Calculated properties

fluorinated (-111) facet of m-HfO₂ carrying 18.3 F per nm², one impact of a neutral 35 eV Ar atom, incident along the normal, aimed at a point 0.1 Å from the middle of the widest gap between the top atoms, on a line that passes 1.73 Å from F 1.0 Å above the top and 1.85 Å from F 0.3 Å above the top, slab at 0 K; r2SCAN molecular dynamics (remark: one trajectory, not a mean); greatest recoil energy of any of the slab's F atoms: 4.68 eV